We ran r²SCAN-D4/SMD//B3LYP-D4 on the aqueous cleavage of the Sn-O bond of Sn(OH)3-OGa(OH)2(H2O) (a cluster model of an oxide of In, Ga, Zn or Sn, such as IGZO or ITO) by acid hydrolysis with H3O⁺ (with 3 extra water molecules treated explicitly, 1 mol L⁻¹ etchant, via hydrolysis) (remark: this method missed its lab check; the change with temperature is unreliable; the metal has fewer neighbors than in many solids, so may react far more easily than its film; the metal may hold too few waters; ωB97M-V's barriers on metals are below measured ones; forms with a further bridge, which can be much lower, were left out) and found that its log10 of the Eyring rate constant per bond (s⁻¹) at 80 °C and 1 M etchant is 5.6 and its log10 of the Eyring rate constant per bond (s⁻¹) at 160 °C and 1 M etchant is 6.8.
When the aqueous cleavage of the Ta-O bond of TaO(OH)2-OTaO(OH)2 (a cluster model of Ta2O5) by OH⁻ (1 further explicit water, etchant at 1 mol/L, hydrolysis) is calculated with PBE0-D3(BJ)/SMD//B3LYP-D4 (remark: this method missed its lab check; the change with temperature is unreliable; the metal has fewer neighbors than in many solids, so may react far more easily than its film; the metal may hold too few waters; with so few waters the barrier may be far off; ωB97M-V's barriers on metals are below measured ones; forms with a further bridge, which can be much lower, were left out), the log10 of the Eyring rate constant per bond (s⁻¹) at 80 °C and 1 M etchant is 6.9.
When the hydrolysis of the Si-Si bond in SiF3-Si(OH)3 (a cluster model of silicon) in aqueous solution (microsolvated by 3 additional waters, in pure water, associative channel) is calculated with LC-ωPBE-D3(BJ)/SMD//B3LYP-D4 (remark: this method missed its lab check; the change with temperature is unreliable), the log10(k_Eyring/s⁻¹) per bond at 80 °C in pure water is -4.7 and the log10(k_Eyring/s⁻¹) per bond at 160 °C in pure water is -3.1.
When the aqueous cleavage of the Sc-O bond of ScCl2(H2O)-OSc(OH)2(H2O) (a cluster model of Sc2O3) by H3PO4 (3 further explicit waters, etchant at 1 mol/L, a path on which the metal first binds the new group) is calculated with PBE0-D3(BJ)/SMD//B3LYP-D4 (remark: this method missed its lab check; the change with temperature is unreliable; the metal has fewer neighbors than in many solids, so may react far more easily than its film; the metal may hold too few waters; ωB97M-V's barriers on metals are below measured ones; forms with a further bridge, which can be much lower, were left out), the log10 of the Eyring rate constant per bond (s⁻¹) at 80 °C and 1 M etchant is 6.9 and the log10 of the Eyring rate constant per bond (s⁻¹) at 160 °C and 1 M etchant is 7.8.
We ran PBE0-D3(BJ)/SMD//B3LYP-D4 on the aqueous Al(OH)2(H2O)-NH2 + HF reaction (Al–N cleavage, AlN cluster model) (3 added explicit waters, c(etchant) = 1 mol/L, via initial addition of the new group to the metal) (remark: this method missed its lab check; the change with temperature is unreliable; the metal has fewer neighbors than in many solids, so may react far more easily than its film; the metal may hold too few waters; ωB97M-V's barriers on metals are below measured ones) and found that its log10 of the Eyring rate constant per bond (s⁻¹) at 80 °C and 1 M etchant is 8.0.
We ran LC-ωPBE-D3(BJ)/SMD//B3LYP-D4 on the Sn(OH)3-OIn(OH)2(H2O) cluster (model of an In-, Ga-, Zn- or Sn-based oxide such as IGZO or ITO) undergoing Sn-O bond cleavage by HCl in aqueous solution (via initial addition of the incoming ligand to the metal, 1 M etchant as a preformed complex, 3 added explicit waters) (remark: this method missed its lab check; the change with temperature is unreliable; the metal has fewer neighbors than in many solids, so may react far more easily than its film; the metal may hold too few waters; ωB97M-V's barriers on metals are below measured ones; forms with a further bridge, which can be much lower, were left out) and found that its per-bond log10 TST rate (rate in s⁻¹) for 1 M preassociated etchant at T = 80 °C is 5.2.
We ran r²SCAN-D4/SMD//B3LYP-D4 on HF-induced Ge-Ge bond breaking in Ge(OH)F2-GeH3 (a germanium cluster model) in water (with 3 extra explicit water molecules and 1 M etchant, via an associative route) (remark: this method missed its lab check; the change with temperature is unreliable; ωB97M-V's barriers for Ge and SiGe are far above those from measured etch rates) and found that its log10 of the Eyring rate constant per bond (s⁻¹) at 80 °C and 1 M etchant is -14.2.
We ran LC-ωPBE-D3(BJ)/SMD//B3LYP-D4 on the reaction SiH(SiH3)F-SiH3 + OH⁻ (Si-Si cleavage, aqueous, Si cluster model) (with 3 extra explicit water molecules and 1 M etchant, via an associative route) (remark: this method missed its lab check; the change with temperature is unreliable) and found that its log10 of the Eyring rate constant per bond (s⁻¹) at 80 °C and 1 M etchant is 6.5.
We ran ωB97M-V/C-PCM//B3LYP-D4 on the aqueous oxidation of the Si-Sb bond of SiH2(OH)-SbH2 (a cluster model of antimony-doped silicon) by H2O2 with HCl (nonconcerted oxidation, 3 additional explicit H₂O, 1 M preformed etchant complex) (remark: this method missed its lab check; the change with temperature is unreliable; probably too high, as this functional overestimates saddles with a long O-O bond) and found that its per-bond log10 TST rate (rate in s⁻¹) for 1 M preassociated etchant at T = 80 °C is -2.7.
When the aqueous oxidation of the Ge-Si bond of GeHF2-SiH3 (a cluster model of SiGe) by H2O2 (3 further explicit waters, etchant at 1 mol/L, multistep oxidation) is calculated with ωB97M-V/C-PCM//B3LYP-D4 (remark: this method missed its lab check; the change with temperature is unreliable; ωB97M-V's barriers for Ge and SiGe are far above those from measured etch rates), the log10 of the Eyring rate constant per bond (s⁻¹) at 80 °C and 1 M etchant is -0.1.
When the aqueous oxidation of the Si-H bond of Si(CH3)3-H (a cluster model of hydrogen-rich SiC or SiCO) by peracetic acid (3 further explicit waters, etchant at 1 mol/L, one-step oxidation) is calculated with r²SCAN-D4/SMD//B3LYP-D4 (remark: this method missed its lab check; the change with temperature is unreliable; B3LYP-D4 and ωB97M-V disagree, so the saddle may be misplaced), the log10 of the Eyring rate constant per bond (s⁻¹) at 80 °C and 1 M etchant is 1.7.
When the aqueous cleavage of the Si-O bond of Si(OSiH3)(OH)2-OH (a cluster model of SiO2) by HF with HCl (3 further explicit waters, etchant at 1 mol/L, its parts already together, associative path) is calculated with r²SCAN-D4/SMD//B3LYP-D4 (remark: this method missed its lab check; the change with temperature is unreliable), the per-bond log10 TST rate (rate in s⁻¹) for 1 M preassociated etchant at T = 80 °C is 3.5.
When the reaction SiH2F-SiH3 + OH⁻ (Si-Si cleavage, aqueous, Si cluster model) (with 3 extra explicit water molecules and 1 M etchant, via an associative route) is calculated with ωB97M-V/C-PCM//B3LYP-D4 (remark: this method missed its lab check; the change with temperature is unreliable; rough, as its top isn't a saddle), the log10 of the Eyring rate constant per bond (s⁻¹) at 80 °C and 1 M etchant is 6.2.
When the aqueous cleavage of the Si-O bond of Si((CH2)3NH2)(OH)2-OSiH3 (a cluster model of a low-k film or a silane's monolayer) by acid hydrolysis with H3O⁺ (with 3 extra explicit water molecules and 1 M etchant, via an associative route) is calculated with ωB97M-V/C-PCM//B3LYP-D4 (remark: this method missed its lab check; the change with temperature is unreliable), the log10 of the Eyring rate constant per bond (s⁻¹) at 80 °C and 1 M etchant is -2.4 and the log10 of the Eyring rate constant per bond (s⁻¹) at 160 °C and 1 M etchant is 0.2.
When the aqueous Ti(OH)F2-OTi(OH)3 + HCl reaction (Ti–O cleavage, TiO2 cluster model) (via initial addition of the incoming ligand to the metal, 1 M etchant as a preformed complex, 3 added explicit waters) is calculated with ωB97M-V/C-PCM//B3LYP-D4 (remark: this method missed its lab check; the change with temperature is unreliable; the vibrations don't confirm a saddle; the metal has fewer neighbors than in many solids, so may react far more easily than its film; the metal may hold too few waters; ωB97M-V's barriers on metals are below measured ones; forms with a further bridge, which can be much lower, were left out), the per-bond log10 TST rate (rate in s⁻¹) for 1 M preassociated etchant at T = 80 °C is 4.5.
We ran PBE0-D3(BJ)/SMD//B3LYP-D4 on hydrolytic Ge–O scission in aqueous acid (H3O⁺) of the Ge(OH)3-OSiH3 cluster representing the oxide of SiGe (with 2 extra explicit water molecules and 1 M etchant, via an associative route) (remark: this method missed its lab check; the change with temperature is unreliable; probably too high, as the hydronium must stay beside the bond) and found that its log10 of the Eyring rate constant per bond (s⁻¹) at 80 °C and 1 M etchant is 2.6 and its log10 of the Eyring rate constant per bond (s⁻¹) at 160 °C and 1 M etchant is 2.7.
We ran LC-ωPBE-D3(BJ)/SMD//B3LYP-D4 on the reaction in which HO2⁻ in water oxidizes the silicon–silicon bond of the Si model cluster SiH2(SiH3)-SiH3 (1 explicit waters beyond the reactants, c(etchant) = 1 mol/L, multistep oxidation) (remark: this method missed its lab check; the change with temperature is unreliable; with so few waters the barrier may be far off) and found that its log10 of the Eyring rate constant per bond (s⁻¹) at 80 °C and 1 M etchant is 2.7.
When the aqueous cleavage of the Si-O bond of Si(C(CH3)3)(CH3)2-OSiH3 (a cluster model of a silylated oxide or low-k film) by HF with H3O⁺ (reactants plus 3 explicit H2O, preformed etchant complex conc. 1 M, direct non-adduct route) is calculated with PBE0-D3(BJ)/SMD//B3LYP-D4 (remark: this method missed its lab check; the change with temperature is unreliable), the per-bond log10 TST rate (rate in s⁻¹) for 1 M preassociated etchant at T = 80 °C is -5.2.
We ran ωB97M-V/C-PCM//B3LYP-D4 on the aqueous H2O2 etch step on an oxidized Ti nitride surface (cluster Ti(OH)3-NH2, Ti-N bond broken, O-O bond kept) (3 added explicit waters, c(etchant) = 1 mol/L, via initial addition of the new group to the metal) (remark: this method missed its lab check; the change with temperature is unreliable; the metal has fewer neighbors than in many solids, so may react far more easily than its film; the metal may hold too few waters; ωB97M-V's barriers on metals are below measured ones) and found that its log10 of the Eyring rate constant per bond (s⁻¹) at 80 °C and 1 M etchant is 7.6.
We ran LC-ωPBE-D3(BJ)/SMD//B3LYP-D4 on the aqueous AlF2(H2O)-OAl(OH)2(H2O) + HCl reaction (Al–O cleavage, Al2O3 cluster model) (via initial addition of the incoming ligand to the metal, 1 M etchant as a preformed complex, 3 added explicit waters) (remark: this method missed its lab check; the change with temperature is unreliable; the metal has fewer neighbors than in many solids, so may react far more easily than its film; the metal may hold too few waters; ωB97M-V's barriers on metals are below measured ones; forms with a further bridge, which can be much lower, were left out) and found that its per-bond log10 TST rate (rate in s⁻¹) for 1 M preassociated etchant at T = 80 °C is 4.2.
We ran ωB97M-V/C-PCM//B3LYP-D4 on the aqueous cleavage of the Si-N bond of Si(SiH3)2(NH2)-NHSiH3 (a cluster model of silicon-rich nitride) by water (3 further explicit waters, in pure water, associative path) (remark: this method missed its lab check; the change with temperature is unreliable; ωB97M-V's Si-N barriers are far below those from measured etch rates) and found that its log10(k_Eyring/s⁻¹) per bond at 80 °C in pure water is -1.1 and its log10(k_Eyring/s⁻¹) per bond at 160 °C in pure water is -0.2.
We ran PBE0-D3(BJ)/SMD//B3LYP-D4 on the aqueous Si(OSiH3)(OH)2-OSiH3 + H3PO4 reaction (Si–O cleavage, SiO2 cluster model) (with 4 extra explicit water molecules and 1 M etchant, via an associative route) (remark: this method missed its lab check; the change with temperature is unreliable) and found that its log10 of the Eyring rate constant per bond (s⁻¹) at 80 °C and 1 M etchant is 1.1 and its log10 of the Eyring rate constant per bond (s⁻¹) at 160 °C and 1 M etchant is 1.2.
We ran r²SCAN-D4/SMD//B3LYP-D4 on the aqueous In(OH)2(H2O)-OIn(OH)2(H2O) + H3PO4 reaction (In–O cleavage, In2O3 cluster model) (3 added explicit waters, c(etchant) = 1 mol/L, via initial addition of the new group to the metal) (remark: this method missed its lab check; the change with temperature is unreliable; the metal has fewer neighbors than in many solids, so may react far more easily than its film; the metal may hold too few waters; ωB97M-V's barriers on metals are below measured ones; forms with a further bridge, which can be much lower, were left out) and found that its log10 of the Eyring rate constant per bond (s⁻¹) at 80 °C and 1 M etchant is 6.2 and its log10 of the Eyring rate constant per bond (s⁻¹) at 160 °C and 1 M etchant is 7.5.
We ran PBE0-D3(BJ)/SMD//B3LYP-D4 on the wet-etch step in which OH⁻ breaks the Si-O bond of Si(OH)3-OH in water (with 6 extra explicit water molecules and 1 M etchant, via an associative route) (remark: this method missed its lab check; the change with temperature is unreliable) and found that its log10 of the Eyring rate constant per bond (s⁻¹) at 80 °C and 1 M etchant is 3.5.